Simulation summary

| Compound | System | Method | Remark | Result |
|---|---|---|---|---|
| a-Si$_{3}$N$_{4}$ (F: 4.3 nm⁻², NH: 4.3 nm⁻²) | reaction N-H* + RuCp2 → N-Ru(C5H5)* + CpH (RuCp2 = bis(cyclopentadienyl)ruthenium), in-plane cell area 1.16 nm² | rev-vdW-DF2//r²SCAN+rVV10 | not checked against measurements; its edge-sharing tetrahedra may be unusually reactive; one patch of a glass that a learned potential made; the slab has a lower form | reaction energy (from the separated reactants to the adsorbed products) 0.74 eV; reaction energy (from the separated reactants to the separated products) 2.48 eV; desorption energy of the gaseous product 1.74 eV |
| bare Pt(111) | reaction Ru(tmm)(CO)3 → C7H5O3Ru* + H* (by C-H scission; Ru(tmm)(CO)3 = tricarbonyl(trimethylenemethane)ruthenium) at a full inhibitor layer of butylphosphonic acid (bound by BuPO3H2 → PC4H10O3* + ½ H2; 4.8 per nm²), less one molecule per cell,, 1.67 nm² cell | rev-vdW-DF2//r²SCAN+rVV10 | not checked against measurements; the reference layer relaxed to a lower form | reaction energy (from the separated reactants to the adsorbed products) -0.71 eV |
| amorphous SiO2 with 4.1 F per nm² | reaction F* + Hf(MeCp)2Me(OMe) → OMe* + Hf(MeCp)2MeF (Hf(MeCp)2Me(OMe) = methoxo(methyl)bis(methylcyclopentadienyl)hafnium), 1.45 nm² cell | rev-vdW-DF2//r²SCAN+rVV10 | not checked against measurements; one patch of a glass that a learned potential made; the slab has a lower form | reaction energy (from the separated reactants to the adsorbed products) -0.78 eV; reaction energy (from the separated reactants to the separated products) -0.22 eV; desorption energy of the gaseous product 0.56 eV |
| Si0.5Ge0.5(100), with OH on each dimer's Si and H on its Ge, on alternate sides of the row | reaction O-H* + Hf(NMe2)4 → O-Hf(NMe2)3* + HNMe2 (Hf(NMe2)4 = tetrakis(dimethylamido)hafnium) at a full inhibitor layer of (dimethylamino)trimethylsilane (bound by SiMe3(NMe2) + H* → SiC3H9* + C2H7N; 3.3 per nm²), less one molecule per cell,, 1.22 nm² cell | rev-vdW-DF2//r²SCAN+rVV10 | not checked against measurements; one random arrangement of the alloy | reaction energy (from the separated reactants to the adsorbed products) -0.85 eV; reaction energy (from the separated reactants to the separated products) -1.11 eV |
| a-HfO$_{2}$ with an OH site density of 6.7 sites/nm² | reaction O-H* + Hf(OiPr)4 → O-Hf(OiPr)3* + iPrOH (Hf(OiPr)4 = tetraisopropoxohafnium), in-plane cell area 2.39 nm² | ωB97M-V//r²SCAN+rVV10 | not checked against measurements; one patch of a glass that a learned potential made | reaction energy (from the separated reactants to the adsorbed products) -2.95 eV; reaction energy (from the separated reactants to the separated products) -2.01 eV; reaction energy (from the separated reactants to the separated products, with the surface annealed) -2.12 eV; desorption energy of the gaseous product 0.94 eV |
| clean CoSi$_{2}$(111) surface with Si-Co-Si trilayer termination | reaction aniline → C6H6N* + H* (by C-H scission), in-plane cell area 1.10 nm² | optB88-vdW//r²SCAN+rVV10 | not checked against measurements | reaction energy (from the separated reactants to the adsorbed products, with the surface annealed) -0.65 eV |
| clean (100) surface of TiN | reaction RuO4 → RuO3* + O* at a full inhibitor layer of diethyl sulfide (bound by Et2S → C2H5S* + C2H5*; 2.2 per nm²), less one molecule per cell,, in-plane cell area 1.78 nm² | r²SCAN+rVV10 | not checked against measurements; other bonds change too | reaction energy (from the separated reactants to the adsorbed products) -8.06 eV |
| Si(100)-(2×1), with one Cl on each dimer atom | reaction Cl* + Hf(MeCp)2Me(OMe) → Me* + Hf(MeCp)2Cl(OMe) (Hf(MeCp)2Me(OMe) = methoxo(methyl)bis(methylcyclopentadienyl)hafnium), 1.18 nm² cell | HSE06-D3(BJ)//r²SCAN+rVV10 | not checked against measurements | reaction energy (from the separated reactants to the adsorbed products) -1.89 eV; reaction energy (from the separated reactants to the separated products) -1.30 eV; desorption energy of the gaseous product 0.59 eV |